Computed values

Q: What does HSEsol give for substitutional magnesium on the aluminum site neighboring substitutional hafnium on the aluminum site in wurtzite AlN (in its lowest form at each charge) (remark: not checked against measurements)?
A: The lowest principal value of the elastic dipole (positive if it expands the crystal) (charge +1, Fermi level at the valence band top) is 15.4 eV, the middle principal value of the elastic dipole (positive if it expands the crystal) (charge +1, Fermi level at the valence band top) is 18.0 eV and the highest principal value of the elastic dipole (positive if it expands the crystal) (charge +1, Fermi level at the valence band top) is 18.2 eV.

Task: estimate the r²SCAN result for interstitial Mn in cubic Y2O3 (Ia-3) (in the lowest form on its migration path) (remark: a rival form or path lies close; the supercell may bias an open shell's anisotropy; not checked against measurements).
Answer: lowest principal value of the elastic dipole (positive if it expands the crystal) (charge +2, Fermi level at the valence band top) 9.0 eV, middle principal value of the elastic dipole (positive if it expands the crystal) (charge +2, Fermi level at the valence band top) 11.0 eV and highest principal value of the elastic dipole (positive if it expands the crystal) (charge +2, Fermi level at the valence band top) 13.6 eV

Task: estimate the HSE result for sulfur on a lattice site neighboring sulfur on a lattice site in Si-I (in its lowest form at each charge).
Answer: lowest principal value of the elastic dipole (positive if it expands the crystal) (charge +2, Fermi level at the valence band top) -5.8 eV, middle principal value of the elastic dipole (positive if it expands the crystal) (charge +2, Fermi level at the valence band top) -5.8 eV and highest principal value of the elastic dipole (positive if it expands the crystal) (charge +2, Fermi level at the valence band top) 13.7 eV

Q: What does HSE give for Y on Al's site next to Zn on Al's site in α-Al2O3 (R-3c) (in its lowest form at each charge) (remark: the supercell may bias an open shell's anisotropy; not checked against measurements)?
A: The lowest principal value of the elastic dipole (positive if it expands the crystal) (charge 0) is 21.7 eV, the middle principal value of the elastic dipole (positive if it expands the crystal) (charge 0) is 29.8 eV and the highest principal value of the elastic dipole (positive if it expands the crystal) (charge 0) is 35.4 eV.

Q: What does r²SCAN give for substitutional niobium on the gallium site in hexagonal GaN (in its lowest form at each charge) (remark: not checked against measurements)?
A: The lowest principal value of the elastic dipole (positive if it expands the crystal) (charge +2, Fermi level at the valence band top) is 2.6 eV, the middle principal value of the elastic dipole (positive if it expands the crystal) (charge +2, Fermi level at the valence band top) is 11.7 eV and the highest principal value of the elastic dipole (positive if it expands the crystal) (charge +2, Fermi level at the valence band top) is 11.7 eV.

Q: What does HSEsol give for substitutional selenium on the oxygen site in wurtzite ZnO (in its lowest form at each charge) (remark: not checked against measurements)?
A: The lowest principal value of the elastic dipole (positive if it expands the crystal) (charge +1, Fermi level at the valence band top) is 13.2 eV, the middle principal value of the elastic dipole (positive if it expands the crystal) (charge +1, Fermi level at the valence band top) is 17.7 eV and the highest principal value of the elastic dipole (positive if it expands the crystal) (charge +1, Fermi level at the valence band top) is 18.1 eV.

Q: What does HSE give for a beryllium vacancy neighboring substitutional boron on the beryllium site in wurtzite BeO (P6_3mc, #186) (in its lowest form at each charge) (remark: not checked against measurements)?
A: The lowest principal value of the elastic dipole (positive if it expands the crystal) (charge -1, Fermi level at the valence band top) is -2.7 eV, the middle principal value of the elastic dipole (positive if it expands the crystal) (charge -1, Fermi level at the valence band top) is 3.3 eV and the highest principal value of the elastic dipole (positive if it expands the crystal) (charge -1, Fermi level at the valence band top) is 3.5 eV.

Task: estimate the HSE result for potassium at an interstitial site neighboring substitutional aluminum on the silicon site in alpha-quartz SiO2 (in its lowest form at each charge) (remark: depends on the cell's size; not checked against measurements).
Answer: lowest principal value of the elastic dipole (positive if it expands the crystal) (charge 0) 5.9 eV, middle principal value of the elastic dipole (positive if it expands the crystal) (charge 0) 7.0 eV and highest principal value of the elastic dipole (positive if it expands the crystal) (charge 0) 13.0 eV

Task: estimate the DD-r²SCAN result for substitutional aluminum on the silicon site neighboring substitutional aluminum on the silicon site in 3C-SiC (in its lowest form at each charge) (remark: not checked against measurements).
Answer: lowest principal value of the elastic dipole (positive if it expands the crystal) (charge -1, Fermi level at the valence band top) 4.1 eV, middle principal value of the elastic dipole (positive if it expands the crystal) (charge -1, Fermi level at the valence band top) 14.3 eV and highest principal value of the elastic dipole (positive if it expands the crystal) (charge -1, Fermi level at the valence band top) 14.5 eV

Q: What does HSE give for Mg on Ti's site next to Y on Ti's site in anatase TiO2 (I41/amd) (in its lowest form at each charge) (remark: not checked against measurements)?
A: The lowest principal value of the elastic dipole (positive if it expands the crystal) (charge -1, Fermi level at the valence band top) is 25.4 eV, the middle principal value of the elastic dipole (positive if it expands the crystal) (charge -1, Fermi level at the valence band top) is 27.3 eV and the highest principal value of the elastic dipole (positive if it expands the crystal) (charge -1, Fermi level at the valence band top) is 28.2 eV.

Q: What does DD-r²SCAN give for substitutional silicon on the hafnium site neighboring substitutional magnesium on the hafnium site in HfZrO4 (Pc, #7) (an ordered alloy, in its lowest form at each charge) (remark: not checked against measurements)?
A: The lowest principal value of the elastic dipole (positive if it expands the crystal) (charge -2, Fermi level at the valence band top) is 5.0 eV, the middle principal value of the elastic dipole (positive if it expands the crystal) (charge -2, Fermi level at the valence band top) is 8.4 eV and the highest principal value of the elastic dipole (positive if it expands the crystal) (charge -2, Fermi level at the valence band top) is 17.6 eV.

Q: What does r²SCAN give for interstitial Br in cubic BAs (F-43m) (in the lowest form on its migration path) (remark: a rival form or path lies close; not checked against measurements)?
A: The lowest principal value of the elastic dipole (positive if it expands the crystal) (charge -1, Fermi level at the valence band top) is 9.5 eV, the middle principal value of the elastic dipole (positive if it expands the crystal) (charge -1, Fermi level at the valence band top) is 10.9 eV and the highest principal value of the elastic dipole (positive if it expands the crystal) (charge -1, Fermi level at the valence band top) is 54.1 eV.

Task: estimate the r²SCAN result for substitutional yttrium on the lanthanum site neighboring substitutional hafnium on the lanthanum site in hexagonal La2O3 (in its lowest form at each charge) (remark: the supercell may bias an open shell's anisotropy; not checked against measurements).
Answer: lowest principal value of the elastic dipole (positive if it expands the crystal) (charge 0) -12.4 eV, middle principal value of the elastic dipole (positive if it expands the crystal) (charge 0) -8.2 eV and highest principal value of the elastic dipole (positive if it expands the crystal) (charge 0) -0.8 eV

Q: What does r²SCAN give for P on Si's site next to Si on Hf's site in HfSiO4 (I41/amd) (in its lowest form at each charge) (remark: not checked against measurements)?
A: The lowest principal value of the elastic dipole (positive if it expands the crystal) (charge +1, Fermi level at the valence band top) is -24.3 eV, the middle principal value of the elastic dipole (positive if it expands the crystal) (charge +1, Fermi level at the valence band top) is -20.2 eV and the highest principal value of the elastic dipole (positive if it expands the crystal) (charge +1, Fermi level at the valence band top) is -5.0 eV.

Q: What does DD-r²SCAN give for substitutional tin on the hafnium site neighboring substitutional aluminum on the hafnium site in monoclinic HfO2 (in its lowest form at each charge) (remark: not checked against measurements)?
A: The lowest principal value of the elastic dipole (positive if it expands the crystal) (charge -1, Fermi level at the valence band top) is -17.0 eV, the middle principal value of the elastic dipole (positive if it expands the crystal) (charge -1, Fermi level at the valence band top) is -5.7 eV and the highest principal value of the elastic dipole (positive if it expands the crystal) (charge -1, Fermi level at the valence band top) is 2.6 eV.

Q: What does DD-r²SCAN give for substitutional zinc on the gallium site neighboring substitutional carbon on the oxygen site in monoclinic Ga2O3 (in its lowest form at each charge) (remark: the supercell may bias an open shell's anisotropy; not checked against measurements)?
A: The lowest principal value of the elastic dipole (positive if it expands the crystal) (charge 0) is 1.9 eV, the middle principal value of the elastic dipole (positive if it expands the crystal) (charge 0) is 7.8 eV and the highest principal value of the elastic dipole (positive if it expands the crystal) (charge 0) is 15.8 eV.

Task: estimate the HSE result for molybdenum on a lattice site in diamond (C) (in its lowest form at each charge).
Answer: lowest principal value of the elastic dipole (positive if it expands the crystal) (charge -1, Fermi level at the valence band top) 39.5 eV, middle principal value of the elastic dipole (positive if it expands the crystal) (charge -1, Fermi level at the valence band top) 39.5 eV and highest principal value of the elastic dipole (positive if it expands the crystal) (charge -1, Fermi level at the valence band top) 46.5 eV

Q: What does r²SCAN give for substitutional tin on the gallium site neighboring substitutional sulfur on the arsenic site in cubic GaAs (in its lowest form at each charge)?
A: The lowest principal value of the elastic dipole (positive if it expands the crystal) (charge 0) is 1.4 eV, the middle principal value of the elastic dipole (positive if it expands the crystal) (charge 0) is 1.4 eV and the highest principal value of the elastic dipole (positive if it expands the crystal) (charge 0) is 13.4 eV.

Q: What does HSE give for iron at an interstitial site in rutile GeO2 (in the lowest form on its migration path) (remark: the supercell may bias an open shell's anisotropy; not checked against measurements)?
A: The lowest principal value of the elastic dipole (positive if it expands the crystal) (charge +2, Fermi level at the valence band top) is 7.9 eV, the middle principal value of the elastic dipole (positive if it expands the crystal) (charge +2, Fermi level at the valence band top) is 14.9 eV and the highest principal value of the elastic dipole (positive if it expands the crystal) (charge +2, Fermi level at the valence band top) is 31.8 eV.

Task: estimate the DD-r²SCAN result for substitutional aluminum on the silicon site neighboring substitutional aluminum on the silicon site in β-Si3N4 (in its lowest form at each charge) (remark: not checked against measurements).
Answer: lowest principal value of the elastic dipole (positive if it expands the crystal) (charge 0) -0.1 eV, middle principal value of the elastic dipole (positive if it expands the crystal) (charge 0) 14.2 eV and highest principal value of the elastic dipole (positive if it expands the crystal) (charge 0) 18.2 eV

Q: What does HSE give for substitutional silicon on the indium site neighboring substitutional magnesium on the indium site in bixbyite In2O3 (Ia-3, #206) (in its lowest form at each charge) (remark: not checked against measurements)?
A: The lowest principal value of the elastic dipole (positive if it expands the crystal) (charge 0) is -16.5 eV, the middle principal value of the elastic dipole (positive if it expands the crystal) (charge 0) is -13.0 eV and the highest principal value of the elastic dipole (positive if it expands the crystal) (charge 0) is -8.7 eV.

Task: estimate the r²SCAN result for substitutional nitrogen on the oxygen site neighboring substitutional magnesium on the scandium site in C-type Sc2O3 (in its lowest form at each charge) (remark: the supercell may bias an open shell's anisotropy; not checked against measurements).
Answer: lowest principal value of the elastic dipole (positive if it expands the crystal) (charge +2, Fermi level at the valence band top) 0.6 eV, middle principal value of the elastic dipole (positive if it expands the crystal) (charge +2, Fermi level at the valence band top) 7.5 eV and highest principal value of the elastic dipole (positive if it expands the crystal) (charge +2, Fermi level at the valence band top) 9.3 eV

Task: estimate the DD-r²SCAN result for an oxygen vacancy neighboring substitutional zinc on the copper site in cuprite (Cu2O) (in its lowest form at each charge) (remark: the supercell may bias an open shell's anisotropy; not checked against measurements).
Answer: lowest principal value of the elastic dipole (positive if it expands the crystal) (charge 0) -12.3 eV, middle principal value of the elastic dipole (positive if it expands the crystal) (charge 0) -11.9 eV and highest principal value of the elastic dipole (positive if it expands the crystal) (charge 0) -11.4 eV

Q: What does r²SCAN give for iron at an interstitial site in baddeleyite (ZrO2) (in the lowest form on its migration path) (remark: the supercell may bias an open shell's anisotropy; not checked against measurements)?
A: The lowest principal value of the elastic dipole (positive if it expands the crystal) (charge 0) is 3.6 eV, the middle principal value of the elastic dipole (positive if it expands the crystal) (charge 0) is 7.1 eV and the highest principal value of the elastic dipole (positive if it expands the crystal) (charge 0) is 15.8 eV.